Calculated properties

Calculations on Al2CS (P-3m1, trigonal) (temperature: 300, mass of: C, mass: 32.0) with Boltzmann equation in r2SCAN+rVV10, with C's mass set to 32 yield a relative coherence contribution to the lattice thermal conductivity at room temperature (BTE, r2SCAN, one element's mass changed) of 0.18 %, a four-phonon contribution to the total scattering rate of heat-carrying phonons at room temperature with one element's mass modified (BTE, r2SCAN) of 2.9 %, a phonon MFP at 50% κ_L accumulation at room temperature from the r2SCAN BTE with the atomic mass of one element modified of 222.9 nm, a BTE-calculated LTC along the a axis at room temperature using r2SCAN with one element assigned a different mass of 87.15 W m⁻¹ K⁻¹, a κ_L along b at room temperature (r2SCAN, phonon BTE, modified mass for one element) of 87.15 W m⁻¹ K⁻¹ and a κ_ph ∥ c (300 K, phonon BTE, DFT-r2SCAN, modified mass for one element) of 3.40 W m⁻¹ K⁻¹.

Calculations on ordered Ga0.5Al0.5F3 (R-3, rhombohedral) (temperature: 300, mass of: Ga, mass: 27.0) with Boltzmann equation in r2SCAN, with Ga's mass set to 27 yield a relative coherence contribution to the lattice thermal conductivity at room temperature (BTE, r2SCAN, one element's mass changed) of 2.95 %, a four-phonon contribution to the total scattering rate of heat-carrying phonons at room temperature with one element's mass modified (BTE, r2SCAN) of 7.5 %, a phonon MFP at 50% κ_L accumulation at room temperature from the r2SCAN BTE with the atomic mass of one element modified of 16.0 nm, a BTE-calculated LTC along the a axis at room temperature using r2SCAN with one element assigned a different mass of 12.76 W m⁻¹ K⁻¹, a κ_L along b at room temperature (r2SCAN, phonon BTE, modified mass for one element) of 12.76 W m⁻¹ K⁻¹ and a κ_ph ∥ c (300 K, phonon BTE, DFT-r2SCAN, modified mass for one element) of 18.75 W m⁻¹ K⁻¹.